Simulation summary

1. NiSi2 (Fm-3m), Ir on Ni's site: r2SCAN Bader charge of Ir -2.37 e, magnetic moment of Ir 0 μB, relaxation volume 6.1 Å³, shortest Ir-Si distance 2.43 Å
2. tungsten disilicide (I4/mmm, tetragonal), interstitial iridium (Ir(i)) diffusion: r2SCAN Bader charge of Ir (in the lowest state) -3.28 e, magnetic moment of Ir (in the lowest state) 0 μB, relaxation volume (in the lowest state) 28.0 Å³, shortest Ir-Si distance (in the lowest state) 2.17 Å, shortest Ir-W distance (in the lowest state) 2.67 Å
3. one Ir interstitial in porous carbon-doped oxide (SiCOH) with a methyl-to-Si ratio of 2/3, charge 0, mean over cells: r2SCAN (remark: the glass is a bond-switching model) Bader charge of Ir (at the start of migration) -0.26 e, net spin moment (at the start of migration) 1 μB, distance from Ir to its nearest atom (at the start of migration) 1.69 Å, strain energy of the glass (at the start of migration) 7.15 eV
4. nickel monosilicide (Pnma, orthorhombic), iridium diffusion by exchange with a vacancy, starting from Ir on Si's site and a vacancy of Si, whose lowest pair has Ir moved to Ni's site, axes b < a < c: r2SCAN Bader charge of Ir (in the lowest state) -1.88 e, magnetic moment of Ir (in the lowest state) 0 μB, relaxation volume (in the lowest state) -1.5 Å³, shortest Ir-Si distance (in the lowest state) 2.32 Å, shortest Ir-Ni distance (in the lowest state) 2.61 Å
5. an extra Ir atom in amorphous HfAl2O5, charge +1, mean over cells: r2SCAN (remark: a learned potential made the glass; an electronic state is unsure) Bader charge of Ir (at the transition state of migration) 0.39 e, net spin moment (at the transition state of migration) 1 μB, distance from Ir to its nearest atom (at the transition state of migration) 1.99 Å, strain energy of the glass (at the transition state of migration) 2.40 eV
6. Ir(111) surface with a 1/4 ML (2×2) oxygen overlayer in fcc hollow sites, surface Ir atom (bonded to O and 9 Ir, and to Ru of the adsorbate; 1.2 Å below the adsorbate-free surface's top heavy atom) beside the adsorbed product of the step Ru(EtCp)2 → Ru(EtCp)* + EtCp*, coverage 0.98 per nm²: r2SCAN on r2SCAN+rVV10 geometries (remark: the product may have lower forms) Bader charge of Ir (ground state) 0.15 e, Bader charge of Ir (with the core hole, counting its charge) -0.02 e
7. excess Ir atom in non-crystalline La2O3, charge +2, mean over cells' lowest sites: r2SCAN (remark: a learned potential made the glass) Bader charge of Ir 0.79 e, net spin moment 1 μB
8. niobium carbide (Fm-3m, cubic), iridium substitutional on carbon (IrC): r2SCAN Bader charge of Ir -1.40 e, magnetic moment of Ir 0 μB, relaxation volume 14.0 Å³, shortest Ir-Nb distance 2.46 Å
9. Ta5N6 (P63/mcm, hexagonal), interstitial iridium (Ir(i)) diffusion: r2SCAN Bader charge of Ir (at the transition state) -0.08 e, magnetic moment of Ir (at the transition state) 0 μB, relaxation volume (at the transition state) 24.2 Å³, shortest Ir-N distance (at the transition state) 1.92 Å, shortest Ir-Ta distance (at the transition state) 2.44 Å